DFT results

r2SCAN run on ordered Mg0.25Zn0.75Se [P-43m, #215], point defect Ag_Mg, atomically ordered alloy (remark: the spin is unsure) finished: no. of unpaired electrons for defect charge 0 = 1, no. of unpaired electrons for defect charge -1 = 0.0
r2SCAN run on silicon carbodiimide nitride (Si2CN4) [Aea2, #41], point defect Y_C finished: no. of unpaired electrons for defect charge +3 = 0.0, no. of unpaired electrons for defect charge +2 = 1, no. of unpaired electrons for defect charge +1 = 0.0, no. of unpaired electrons for defect charge 0 = 1, no. of unpaired electrons for defect charge -1 = 0.0, Y local moment for q = +2 (PAW sphere) = -0.01 μB
r2SCAN run on ordered Ga0.75Al0.25P [P-43m, #215], point defect Nb_Ga, atomically ordered alloy (remark: the spin is unsure) finished: no. of unpaired electrons for defect charge +2 = 0.0, no. of unpaired electrons for defect charge +1 = 1, no. of unpaired electrons for defect charge 0 = 2, Nb local moment for q = +1 (PAW sphere) = 0.68 μB, Nb local moment for q = 0 (PAW sphere) = 1.27 μB
r2SCAN+rVV10 run on cristobalite-like GeSe2 [I-42d], interstitial Fe (remark: a lower state may be missing) finished: no. of unpaired electrons for defect charge +2 = 4, no. of unpaired electrons for defect charge +1 = 3, no. of unpaired electrons for defect charge -1 = 3, no. of unpaired electrons for defect charge -4 = 4
r2SCAN run on ordered In0.25Al0.75As [P-43m, #215], point defect Sn_In, atomically ordered alloy finished: no. of unpaired electrons for defect charge +1 = 0.0, no. of unpaired electrons for defect charge 0 = 1, Sn local moment for q = 0 (PAW sphere) = 0.13 μB
r2SCAN run on zircon-type ZrSiO4, point defect Fe_Si finished: no. of unpaired electrons for defect charge +2 = 2, no. of unpaired electrons for defect charge +1 = 3, no. of unpaired electrons for defect charge 0 = 4, no. of unpaired electrons for defect charge -1 = 5, no. of unpaired electrons for defect charge -2 = 4, Fe local moment for q = +2 (PAW sphere) = 1.31 μB
r2SCAN run on rutile tin dioxide, point defect Pt_Sn (remark: the spin is unsure) finished: no. of unpaired electrons for defect charge +1 = 1, no. of unpaired electrons for defect charge 0 = 0.0
r2SCAN run on zinc-blende ZnS [F-43m], Mo on Zn's site (remark: the spin is unsure) finished: no. of unpaired electrons for defect charge +2 = 2, no. of unpaired electrons for defect charge -2 = 4, Mo local moment for q = +2 (PAW sphere) = 1.61 μB, Mo local moment for q = -2 (PAW sphere) = 3.02 μB
r2SCAN run on rutile MgF2 [P42/mnm], Au on Mg's site (remark: the spin is unsure) finished: no. of unpaired electrons for defect charge +2 = 1, no. of unpaired electrons for defect charge +1 = 2, no. of unpaired electrons for defect charge 0 = 1, no. of unpaired electrons for defect charge -1 = 0.0, no. of unpaired electrons for defect charge -3 = 0.0, Au local moment for q = +2 (PAW sphere) = 0.47 μB
r2SCAN run on lead zirconate (PbZrO3) [Pbam, #55], point defect As_i (remark: a lower state may be missing; the spin is unsure) finished: no. of unpaired electrons for defect charge +5 = 0.0, no. of unpaired electrons for defect charge +3 = 0.0, no. of unpaired electrons for defect charge +2 = 1, no. of unpaired electrons for defect charge -1 = 0.0, no. of unpaired electrons for defect charge -3 = 0.0, As local moment for q = +2 (PAW sphere) = 0.23 μB
r2SCAN run on tetragonal barium titanate [P4mm, #99], point defect Ir_Ba (remark: the perfect host is probably unstable at 0 K; the spin is unsure) finished: no. of unpaired electrons for defect charge -1 = 0.0, Ir local moment for q = +4 (PAW sphere) = 0.44 μB, Ir local moment for q = +2 (PAW sphere) = 0.66 μB, Ir local moment for q = 0 (PAW sphere) = 0.77 μB
r2SCAN run on ferroelectric lithium niobate [R3c, #161], point defect F_i (remark: the spin is unsure; a lower state may be missing; the guest may have taken a host atom's site) finished: no. of unpaired electrons for defect charge +3 = 0.0, no. of unpaired electrons for defect charge +2 = 1, no. of unpaired electrons for defect charge +1 = 0.0
r2SCAN run on magnesium aluminate spinel [Fd-3m, #227], point defect Mn_Mg finished: no. of unpaired electrons for defect charge +3 = 2, no. of unpaired electrons for defect charge +2 = 3, no. of unpaired electrons for defect charge +1 = 4, no. of unpaired electrons for defect charge 0 = 5, Mn local moment for q = +3 (PAW sphere) = 1.79 μB, Mn local moment for q = +2 (PAW sphere) = 2.80 μB
r2SCAN run on InAl3P4 [P-43m], Sb on P's site, an ordered alloy finished: no. of unpaired electrons for defect charge +1 = 1, no. of unpaired electrons for defect charge 0 = 0.0, Sb local moment for q = +1 (PAW sphere) = 0.18 μB
r2SCAN run on c-boron nitride, point defect Sc_B finished: no. of unpaired electrons for defect charge +1 = 1, no. of unpaired electrons for defect charge 0 = 0.0
r2SCAN run on cubic strontium titanate [Pm-3m, #221], point defect Mn_Sr finished: no. of unpaired electrons for defect charge +2 = 3, no. of unpaired electrons for defect charge +1 = 4, no. of unpaired electrons for defect charge 0 = 5, Mn local moment for q = +2 (PAW sphere) = 2.89 μB, Mn local moment for q = +1 (PAW sphere) = 3.71 μB, Mn local moment for q = 0 (PAW sphere) = 4.51 μB
r2SCAN+rVV10 run on ordered Ga0.5Al0.5Sb [P-4m2, #115], point defect N_i, atomically ordered alloy (remark: the spin is unsure; a lower state may be missing) finished: no. of unpaired electrons for defect charge +1 = 0.0, no. of unpaired electrons for defect charge 0 = 1, no. of unpaired electrons for defect charge -1 = 0.0, N local moment for q = 0 (PAW sphere) = 0.03 μB
r2SCAN run on luzonite Ga3AlAs4 [P-43m], Re on Al's site, an ordered alloy (remark: the spin is unsure) finished: no. of unpaired electrons for defect charge +2 = 2, no. of unpaired electrons for defect charge +1 = 1, no. of unpaired electrons for defect charge 0 = 0.0, no. of unpaired electrons for defect charge -1 = 1, Re local moment for q = +2 (PAW sphere) = 1.44 μB, Re local moment for q = +1 (PAW sphere) = 0.74 μB
r2SCAN run on ordered In0.5Al0.5P [P-4m2, #115], point defect Pt_Al (remark: the spin is unsure) finished: no. of unpaired electrons for defect charge +2 = 1, no. of unpaired electrons for defect charge 0 = 1, no. of unpaired electrons for defect charge -2 = 1, Pt local moment for q = +2 (PAW sphere) = 0.20 μB, Pt local moment for q = 0 (PAW sphere) = 0.28 μB, Pt local moment for q = -2 (PAW sphere) = 0.33 μB
r2SCAN run on hexagonal lanthanum oxide [P-3m1, #164], point defect Co_i (remark: a lower state may be missing) finished: no. of unpaired electrons for defect charge +3 = 0.0, no. of unpaired electrons for defect charge +2 = 3, no. of unpaired electrons for defect charge +1 = 2, no. of unpaired electrons for defect charge -1 = 0.0, no. of unpaired electrons for defect charge -2 = 1, Co local moment for q = +2 (PAW sphere) = 2.57 μB
r2SCAN+rVV10 run on ordered AlSb0.5As0.5 [P-4m2, #115], point defect Mn_Al, atomically ordered alloy finished: no. of unpaired electrons for defect charge 0 = 4, no. of unpaired electrons for defect charge -1 = 5, Mn local moment for q = 0 (PAW sphere) = 4.09 μB, Mn local moment for q = -1 (PAW sphere) = 4.25 μB
r2SCAN+rVV10 run on BiSbTe3 [P2/m, #10], point defect Ta_i, atomically ordered alloy (remark: the spin is unsure; a lower state may be missing) finished: no. of unpaired electrons for defect charge +5 = 0.0, no. of unpaired electrons for defect charge +2 = 1, no. of unpaired electrons for defect charge +1 = 2
r2SCAN+rVV10 run on zinc-blende CdTe [F-43m], Ge on Te's site (remark: the spin is unsure) finished: no. of unpaired electrons for defect charge +2 = 0.0, no. of unpaired electrons for defect charge -1 = 1, no. of unpaired electrons for defect charge -2 = 0.0
r2SCAN run on ceria (CeO2) [Fm-3m], Pb on Ce's site finished: no. of unpaired electrons for defect charge +3 = 1, no. of unpaired electrons for defect charge +2 = 0.0, no. of unpaired electrons for defect charge 0 = 0.0, no. of unpaired electrons for defect charge -2 = 0.0, Pb local moment for q = +3 (PAW sphere) = -0.01 μB
r2SCAN run on ordered Sc0.125Al0.875N [Cm, #8], point defect Mn_Al, chemically ordered alloy, 2a site, 4 N neighbors, mean bond length 1.91 Å finished: no. of unpaired electrons for defect charge +2 = 2, no. of unpaired electrons for defect charge +1 = 3, no. of unpaired electrons for defect charge 0 = 4, no. of unpaired electrons for defect charge -1 = 5, Mn local moment for q = +2 (PAW sphere) = 1.96 μB, Mn local moment for q = +1 (PAW sphere) = 2.82 μB
r2SCAN run on ordered Ga0.25Al0.75P [P-43m, #215], point defect Ta_Ga, atomically ordered alloy (remark: the spin is unsure) finished: no. of unpaired electrons for defect charge +2 = 0.0, no. of unpaired electrons for defect charge +1 = 1, no. of unpaired electrons for defect charge 0 = 2, Ta local moment for q = +1 (PAW sphere) = 0.62 μB, Ta local moment for q = 0 (PAW sphere) = 1.16 μB
r2SCAN+rVV10 run on orthorhombic germanium selenide, point defect Cd_Ge finished: no. of unpaired electrons for defect charge 0 = 0.0, no. of unpaired electrons for defect charge -1 = 1, no. of unpaired electrons for defect charge -2 = 0.0, Cd local moment for q = -1 (PAW sphere) = 0.12 μB